Calculated properties

MACE-MPA-0 (machine-learned potential) predicts that orthorhombic Ag₂Se₃Sn in No. 44 has a cell volume per atom of 29 Å3/atom.